When ZnTiO3 in Pnma is calculated with r2SCAN, the calculated lowest direct bandgap is 2.648 eV. As measured, ZnTiO3 (R-3) has a band gap of 3.1 eV.

We ran r2SCAN on Y5Cu4Ga in P4/mmm (-2.4% uniaxial strain along [001]) and found that its length of lattice vector a is 3.506 Å, its unit-cell edge length c is 17.04 Å, its ρ is 6.092 g cm⁻³, its mean NN distance is 2.997 Å, its minimum distance from Cu to its nearest neighbors is 2.984 Å and its maximum first-shell bond length around copper is 3.015 Å.

We ran SOGGA on TaRuCoGa in P-43m, cubic and found that its calculated bandgap energy is 0.00 eV.

We ran r2SCAN on Co9CuSn2 in P-3m1, trigonal (remark: doubtful: it includes the strain energy of another functional's geometry) and found that its enthalpy of formation is 0.14 eV/atom.